Simulation summary

With r2SCAN+D3(BJ)-ATM, we obtain for BiAs3S2Te4 (space group No. 160) a volume of 26.7 Å^3/atom.